According to r2SCAN meta-GGA, the (001) face of CuV4O11 (space group Cm) (remark: perhaps lowered by a distortion) has a surface energy γ of 0.54 J/m^2.
According to r2SCAN meta-GGA, the (105) surface of ScRh2Si2 (space group I4/mmm) has a surface energy γ of 1.79 J/m^2.
At the DFT (PBEsol) level, the (210) surface of A15 Nb3Ga (space group Pm-3n) shows a surface energy γ of 2.22 J/m^2.
At the r2SCAN meta-GGA level, the (10-1) face of Na4FeAl3O8 (space group P1) shows a surface energy γ of 1.39 J/m^2.
At the r2SCAN meta-GGA level, the (110) surface of K2HgSnS4 (space group I-42m) shows a surface energy γ of 0.19 J/m^2.
At the r2SCAN meta-GGA level, the (101) face of tetragonal tungsten bronze Ba3Nb5O15 shows a surface energy γ of 1.03 J/m^2.
At the DFT (PBEsol) level, the (10-10) surface of Sc6FeAs2 (space group P-62m) (no spin) shows a surface energy γ of 1.15 J/m^2.
According to r2SCAN meta-GGA, the (0001) surface of Cs2Pd3 (space group R-3m) has a surface energy γ of 0.04 J/m^2.
At the DFT (PBEsol) level, the (130) face of Zr3NiO (space group Cmcm) (treated as non-magnetic) shows a surface energy γ of 1.78 J/m^2.
According to r2SCAN meta-GGA, the (10-14) surface of Co10Ge3O16 (space group R-3m) has a surface energy γ of 1.05 J/m^2.
According to r2SCAN meta-GGA, the (001) face of Ag2MgSnS4 (space group P-42m) has a surface energy γ of 0.31 J/m^2.
At the r²SCAN+rVV10 level, the (101) surface of Rb2CrF5 (space group Pnma) shows a surface energy γ of 0.39 J/m^2.
According to r2SCAN meta-GGA, the (101) face of Co4Pt (space group I4/m) has a surface energy γ of 2.25 J/m^2.
According to r²SCAN+rVV10, the (21-30) face of Tl3OCl (space group P63/mmc) has a surface energy γ of 0.27 J/m^2.
According to r²SCAN+rVV10, the (01-12) face of Cu6I5Br (space group P3m1) has a surface energy γ of 0.20 J/m^2.
At the r2SCAN meta-GGA level, the (001) face of lead zirconate titanate 50/50 (space group I4mm) (remark: may be polar) shows a surface energy γ of 1.49 J/m^2.
At the r2SCAN meta-GGA level, the (311) face of ScNi4Au (space group F-43m) shows a surface energy γ of 2.03 J/m^2.
According to r2SCAN meta-GGA, the (211) surface of WMo3 (space group Fm-3m) has a surface energy γ of 3.27 J/m^2.
According to r2SCAN meta-GGA, the (100) surface of KGa3 (space group I-4m2) has a surface energy γ of 0.58 J/m^2.
At the r2SCAN meta-GGA level, the (110) face of Sc6Ni2In (space group Immm) (treated as non-magnetic) shows a surface energy γ of 1.37 J/m^2.
At the r²SCAN+rVV10 level, the (010) face of Th3B2N3 (space group Cmmm) shows a surface energy γ of 1.39 J/m^2.
At the r2SCAN meta-GGA level, the (001) surface of Au2RhIn (space group P4/mmm) shows a surface energy γ of 1.23 J/m^2.
According to r2SCAN meta-GGA, the (0001) face of Ba2PI (space group R-3m) (remark: may be polar) has a surface energy γ of 0.75 J/m^2.
According to r2SCAN meta-GGA, the (301) face of LiHgPS4 (space group I-4) has a surface energy γ of 0.21 J/m^2.
According to r2SCAN meta-GGA, the (001) face of MgTi4Co5 (space group P4/mmm) has a surface energy γ of 1.54 J/m^2.
At the r2SCAN meta-GGA level, the (0001) face of NaVO2 (space group R-3m) shows a surface energy γ of 1.14 J/m^2.
At the r2SCAN meta-GGA level, the (20-21) surface of LaRh3PtB (space group P6/mmm) shows a surface energy γ of 1.73 J/m^2.
At the r2SCAN meta-GGA level, the (130) surface of Ti3GaO (space group Cmcm) shows a surface energy γ of 1.68 J/m^2.
At the r2SCAN meta-GGA level, the (11-20) face of Ti2In (space group P-3m1) shows a surface energy γ of 1.56 J/m^2.
At the r²SCAN+rVV10 level, the (001) face of Pb2Ti4O9F2 (space group C2/m) shows a surface energy γ of 0.81 J/m^2.
According to r2SCAN meta-GGA, the (100) face of BaCdS2 (space group Pnma) has a surface energy γ of 0.61 J/m^2.
At the r2SCAN meta-GGA level, the (110) face of ordered Hg0.75Zn0.25Te (space group I-42m) shows a surface energy γ of 0.19 J/m^2.